Simulation summary

With r²SCAN, we obtain for wurtzite AlN with In on 33.3% of the cation sites (stress-free, one quasi-random Al32In16N48 cell, uniform polarization reversal through the layered hexagonal structure) (remark: the same calculation in r2SCAN+rVV10 missed its lab check; real films switch at far lower fields) a theoretical intrinsic coercivity from the steepest slope of the polarization-reversal path, forward of 37.4 MV/cm and an Ec,int from the path's maximum slope, backward direction of 37.8 MV/cm.
With DD-PBE0 on HSE06 geometries, we obtain for Fe replacing Si in sinoite (Si₂N₂O) (charge -2, spin 2, about C1 symmetry, nucleus: Si with 1 O at 1.64 Å and 3 N at 1.64 to 1.75 Å, 3.04 Å from the atom with the most spin) (remark: the isotropic part lacks core polarization) a ²⁹Si a_iso of 1.94 MHz and an axial component b of the ²⁹Si hyperfine tensor (A∥ = a + 2b) of -0.48 MHz.
With RPBE, we obtain for W (space group Im-3m) (in shear on (110) along [1-10], other stresses relaxed) (remark: not checked against measurements) an engineering shear strain γm corresponding to the stress maximum of 15.8 %.
With DD-RSH-CAM, we obtain for B replacing F in CaF₂ (space group Fm-3m) (remark: the host's gap may be too wide) a transition level ε(0/−) measured from the VBM of 9.80 eV, a transition level ε(0/−) measured down from the CBM of 3.54 eV, a transition level ε(−/2−) measured from the VBM of 11.91 eV, a transition level ε(−/2−) measured down from the CBM of 1.43 eV, a transition level ε(2−/4−) measured from the VBM of 12.30 eV and a transition level ε(2−/4−) measured down from the CBM of 1.04 eV.
Calculations on the gas-phase dissociative ionization e⁻ + Hf(NMe2)2(NEtMe) → Hf(NMe2)2⁺ + NEtMe + 2 e⁻ with B2GP-PLYP-D3(BJ)//ωB97X-D3(BJ) (remark: not checked against measurements) yield a 0 K thermochemical threshold energy of 9.49 eV.
Calculations on the reaction O-[C4H12NSi]* + Mo(NtBu)2(NMe2)2 → O-Mo(NtBu)2(NMe2)* + [C4H12NSi]NMe2 (Mo(NtBu)2(NMe2)2 = bis(tert-butylimido)bis(dimethylamido)molybdenum) at a full inhibitor layer of bis(dimethylamino)dimethylsilane (bound by SiMe2(NMe2)2 + H* → SiC4H12N* + C2H7N; 2.1 per nm²) on amorphous SiO2 with 4.1 OH per nm² (1.45 nm² cell, gas at 10 Pa) with transition-state theory on HSE06-D3(BJ)//r²SCAN+rVV10 (remark: not checked against measurements; from a constrained structure, not a true saddle; one patch of a glass that a learned potential made; the slab has a lower form; with estimated vibrations) yield a log10 of the rate constant from the adsorbed state in s⁻¹ at 250 °C of -14.1.
Calculations on the gas-phase reaction Pd(hfac)2 + H2O → Pd(OH)(hfac) + Hhfac (hfac: hexafluoroacetylacetonato) with ωB97M-V//PBE0-D3(BJ) (remark: not checked against measurements) yield a reaction enthalpy at 298 K of 180.4 kJ/mol, a free energy change ΔG for the reaction at 298 K, 1 bar of 157 kJ/mol, a free energy change ΔG for the reaction at 500 K, 1 bar of 139 kJ/mol and a free energy change ΔG for the reaction at 700 K, 1 bar of 121 kJ/mol.
Calculations on H₂S adsorbate on a hydroxylated monoclinic HfO₂(001) surface with a bridging OH coverage of 7.6 per nm² (coverage 0.95 per nm², intact) with RPA@PBEsol//r²SCAN+rVV10 (remark: not checked against measurements) yield an adsorption energy, defined as E(adsorbate/surface) − E(surface) − E(free adsorbate) of -0.50 eV.
Calculations on perovskite SrTiO₃:La,Ga (4 La_Sr + 4 Ga_Ti per 8 f.u.) (one quasi-random cell, stress-free, space group P1, pseudocubic axes a ≤ b ≤ c, single domain at 0 K and fixed strain) with LDA (remark: the same calculation in r2SCAN+rVV10 missed its lab check; the cell is polar, so this may be a frozen ferroelectric's response; omits the quantum motion that keeps real SrTiO3 non-polar) yield an effective dielectric constant along the a axis over a ±1 MV/cm field range of 51.5, a field-induced polarization along a at 1 MV/cm (stiffer sense) of 4.43 μC/cm², a stored energy density at 1 MV/cm along a (stiffer field polarity) of 2.18 J/cm³, a ΔPa at E = 1 MV/cm (softer polarity) of 4.51 μC/cm² and a stored energy density ∫E dP from 0 to 1 MV/cm along a, in the softer sense of 2.23 J/cm³.
With r²SCAN, we obtain for an O atom (bonded to 1 In and 2 Ga; 3.95 Å from the defect) at interstitial H (charge +1; as a hydroxyl; nearest metals Ga at 2.4 Å, In at 2.6 Å, Zn at 2.7 Å, Zn at 2.7 Å and Ga at 2.9 Å) in non-crystalline InGaZnO₄ formed by cooling at 3 kelvin per picosecond (remark: not checked against measurements; a learned potential made the glass; without the cell's charged background, about 0.2 eV higher per unit of positive charge; with the core hole its sign may differ) an initial-state contribution to the O 1s binding energy shift from the average over O atoms in the defect-free film of 0.34 eV and an O 1s BE shift (initial state only, same atom, defective minus pristine) of -0.25 eV.
With a collision-limit estimate on CCSD(T)//PBE0-D3(BJ), we obtain for the gas-phase reaction Al(MeCp)3 → Al(MeCp)2 + MeCp (remark: not checked against measurements) an upper-bound log10 k(p→∞) at 200 °C, with k in s⁻¹ of -8.5, an upper-bound log10 k(p→∞) at 300 °C, with k in s⁻¹ of -3.4 and an upper-bound log10 k(p→∞) at 400 °C, with k in s⁻¹ of 0.3.
Calculations on the gas-phase ligand exchange TaF5 + SiH2Cl2 → TaHF4 + SiHCl2F with transition-state theory with Eckart tunneling on CCSD(T)//ωB97X-D3(BJ) (remark: not checked against measurements; its basis overbinds saddles with such heavy atoms, so the barrier is probably too low) yield a log10 of the high-pressure-limit rate constant (cm³ molecule⁻¹ s⁻¹) at 100 °C of -23.8, a log10 of the high-pressure-limit rate constant (cm³ molecule⁻¹ s⁻¹) at 200 °C of -21.9, a log10 of the high-pressure-limit rate constant (cm³ molecule⁻¹ s⁻¹) at 300 °C of -20.7 and a log10 of the high-pressure-limit rate constant (cm³ molecule⁻¹ s⁻¹) at 400 °C of -19.8.
Calculations on the gas-phase reaction ZnMe(NEtMe) → ZnMe(NHMe) + C2H4 with transition-state theory on ωB97M-V//PBE0-D3(BJ) (remark: not checked against measurements) yield a log10 k_uni (s⁻¹) in the high-pressure limit at 200 °C of -16.3, a log10 k_uni (s⁻¹) in the high-pressure limit at 300 °C of -11.1 and a log10 k_uni (s⁻¹) in the high-pressure limit at 400 °C of -7.4.
Calculations on C at an interstitial site in GeAsSe (space group Pnna) with DD-RSH-CAM (remark: a lower state may be missing; a further charge may be stable; this method missed its lab check) yield a maximum stable charge state of 1 e and a lowest stable net charge of -2 e.
Calculations on an isolated neutral Cl–La atom pair (lowest electronic state found, head-on collision, by centre-of-mass energy) with scalar-relativistic ωB97M-V (remark: not checked against measurements) yield an apsis of the collision at 1000 eV of 0.589 Å and an apsis of the collision at 3000 eV of 0.402 Å.
With RPBE//r²SCAN+rVV10, we obtain for the etch step *Pt + *Br → PtBr(g) (the Pt is an adatom, and takes Br from the terrace) on Pt(111) with 0.9×10¹⁴ Br/cm² on its terrace (1.07 nm² cell) (remark: not checked against measurements; its electronic state is in doubt; the open-shell product is less sure) a ΔE_des of the gaseous product of 3.04 eV.
Calculations on the reaction Si-CH3 + HF → Si-F + CH4 of one molecule with one Si-CH3 bond in porous methylated silica glass (SiCOH) containing two CH3 groups per three Si (modeled by Si₂₇C₁₈O₄₅H₅₄) (at one 1.84 Å bond picked for a low transition state, with the attacked Si bonded to O at 1.62, O at 1.62, O at 1.63 and C at 1.84 Å, and the leaving C to H at 1.09, H at 1.09, H at 1.10 and Si at 1.84 Å at angles of 110°, 111° and 111° to the bond) with PBE0-D3(BJ) on r²SCAN+rVV10 geometries (remark: not checked against measurements; the glass is a bond-switching model) yield a ΔE(free molecule + empty glass → pre-reaction complex) of -0.41 eV.
Calculations on the gas-phase dissociation MoMeCl → MoCl + CH3 with ωB97M-V//ωB97X-D3(BJ) (remark: not checked against measurements) yield a BDE(0 K) of 2.32 eV.
Calculations on a Si dangling bond (backed by two Si and one Ge, a model of the Pb1 centre) near the interface of SiO₂/Si₀.₇₅Ge₀.₂₅(001) interface with the Si₀.₇₅Ge₀.₂₅ strained to Si (1.0 Å into the Si0.75Ge0.25 from interface 1, total charge 0, reaction: Si-H + H2O → Si-OH + H2) with HSE (remark: one path at one site in one model; the products have a lower arrangement; not checked against measurements) yield an energy of the final state with respect to the neutral passivated site alone and a free H₂O molecule of 0.67 eV.
With LAK on r²SCAN geometries, we obtain for an O atom (neighbours Ga at 1.82 Å (which has 4 O), Zn at 1.99 Å (4 O), In at 2.09 Å (5 O); 2.85 Å from the defect) at an O vacancy (charge +2; the missing O was bonded to 2 In and 1 Ga; nearest metals In at 2.2 Å, Ga at 2.9 Å, Zn at 3.2 Å, In at 3.4 Å and Ga at 3.8 Å) in amorphous phase of In-Ga-Zn-O with 2:1:1 cation stoichiometry (remark: such values missed their lab check; a learned potential made the glass) a ¹⁷O quadrupolar coupling constant C_Q of 5.43 MHz and a quadrupolar asymmetry parameter ηQ of 0.25.
With LAK on r²SCAN geometries, we obtain for a Zn atom (neighbours O at 1.94, 1.95, 1.97 and 2.00 Å; nearest metal Zn at 2.85 Å; 3.74 Å from the defect) at interstitial H (charge +1; as a hydroxyl; nearest metals Zn at 2.5 Å, Zn at 2.6 Å, In at 2.7 Å, In at 3.0 Å and Zn at 3.3 Å) in amorphous phase of In-Ga-Zn-O with 5:1:6 cation stoichiometry (remark: such values missed their lab check; a learned potential made the glass) a ⁶⁷Zn quadrupole coupling C_Q (eQV_zz/h) of 17.0 MHz and a quadrupolar asymmetry parameter ηQ of 0.37.
Calculations on the etch step (*Si)SiF3 + HF(g) + NH3(g) → *SiH + NH3(g) + SiF4(g) (HF breaking the last Si-Si back bond, with NH3 as the proton's relay; once the site has reacted with 2 HF) on Si(100)-(2×1), with one H on each dimer atom (1.18 nm² cell) with rev-vdW-DF2//r²SCAN+rVV10 (remark: not checked against measurements) yield a co-adsorption energy of both molecules before reaction (negative if bound) of -0.92 eV, a ΔE (separated reactants → separated products) of -1.37 eV, a reaction energy before product desorption, relative to the separated reactants of -1.78 eV and an E_des of both gaseous products of 0.40 eV.
With r²SCAN-D4//ωB97X-D3(BJ), we obtain for the gas-phase dissociation InMe(OEt) → In(OEt) + CH3 (remark: not checked against measurements) a BDE(0 K) of 0.64 eV.
With rev-vdW-DF2//r²SCAN+rVV10, we obtain for the etch step *RuO + *Cl → RuOCl(g) (the Ru is an adatom, and takes Cl from the terrace) on Ru(0001) with 4.0×10¹⁴ Cl/cm² on its terrace (1.01 nm² cell) (remark: not checked against measurements; a higher saddle may lie on the way; a structure isn't fully relaxed; its electronic state is in doubt; the open-shell product is less sure) a largest cumulative energy rise from any state to a later one on the reaction and desorption pathway of 5.21 eV.
With PBEsol ΔSCF on r²SCAN+rVV10 geometries, we obtain for a surface Al atom (bonded to 3 O, and to N of the adsorbate; 0.3 Å above the adsorbate-free surface's top heavy atom) beside intact adsorbed aniline on clean α-Al₂O₃(0001) surface (coverage 0.73 per nm²) (remark: its calibration, in a metal, may not carry over) an Al 2p3/2 BE (vs. E_vac of the adsorbate-free surface, one-point calibration to experiment) of 78.33 eV.
Calculations on an O atom (bonded to 2 In, 1 Ga and 1 Zn; 3.09 Å from the defect) at an O vacancy (charge +2; the missing O was bonded to 2 In and 2 Zn; nearest metals Zn at 2.2 Å, Zn at 2.7 Å, In at 2.9 Å, Ga at 3.1 Å and Ga at 3.1 Å) in amorphous phase of In-Ga-Zn-O with 3:1:1 cation stoichiometry with HSE06 on r²SCAN geometries (remark: such values missed their lab check; a learned potential made the glass) yield a ¹⁷O quadrupolar coupling constant C_Q of 1.67 MHz.
With DD-PBE0 on HSE06 geometries, we obtain for a complex of H at an interstitial site and B replacing C in 4H-SiC (4H polytype, charge -1, spin 1/2, on the quasi-cubic site of C, about Cs symmetry, nucleus: C with 4 Si at 1.87 to 1.88 Å, 3.45 Å from the atom with the most spin) (remark: this charge is never the stable one) an isotropic ¹³C hyperfine coupling constant of 44.3 MHz, an axial component b of the carbon-13 hyperfine tensor (A∥ = a + 2b) of 1.64 MHz and a ∫(ρ↑ − ρ↓) dV over the atom's Voronoi cell of 0.024 electrons.
With optB88-vdW//r²SCAN+rVV10, we obtain for N,N-dimethylaniline adsorbed on pristine TiN(100) (1.16 nm² cell) (remark: not checked against measurements) an E_ads of the molecule (negative = bound) of -1.41 eV.
With rev-vdW-DF2, we obtain for a 6-atom Mo cluster on bare Si0.5Ge0.5(100), with buckled dimers (p(2×2)) (lowest form found, unreacted with the surface) (remark: the same calculation in r2SCAN+rVV10 missed its lab check; may include a change of the surface itself; an atom lies within the surface; a much lower form may have been missed; a larger cell may hold a lower, longer shape; rests on an intact structure that is metastable against reacting with the surface) an E_4 + E_2 − EN (adsorbed clusters, N the total number of atoms) of 1.08 eV.
With rev-vdW-DF2, we obtain for the reaction Ru(tmm)(CO)3(g) + SiH3N(CH3)2(g) → RuSi(s) + CH3NCH2(g) + 4/3 CH3CCH(g) + 3 CO(g) + 7/3 H2(g) (tmm: trimethylenemethane) (remark: this method missed its lab check, putting depositions too far uphill) a ZPE-uncorrected reaction energy (electronic energies only) of 4.52 eV, a free energy of reaction, ΔGr, at 200 °C and a partial pressure of 1 bar for each gas of 0.13 eV, a free energy of reaction, ΔGr, at 300 °C and a partial pressure of 1 bar for each gas of -0.67 eV and a free energy of reaction, ΔGr, at 400 °C and a partial pressure of 1 bar for each gas of -1.47 eV.
With HSE, we obtain for a Ga dangling bond (backed by three N) with Si in place of the Ga near the interface of SiO2 on the polar faces of Al0.25Ga0.75N (0.6 Å into the Al0.25Ga0.75N from interface 1, the metal face, (0001), of Al0.25Ga0.75N against SiO2) (remark: one site in one model; its depth differs with its charge; a hybrid's energy for a metal is a doubtful reference; not checked against measurements) a passivation reaction energy (negative if exothermic) exchanging atoms with Si and α-Ga (Fermi level at mid-gap of Al0.25Ga0.75N) of -0.37 eV.
Calculations on the reaction MnF(g) + e⁻ → Mn⁺(g) + F⁻(g) + e⁻ with r²SCAN-D4//ωB97X-D3(BJ) (remark: not checked against measurements) yield a 0 K thermochemical threshold energy of 8.84 eV.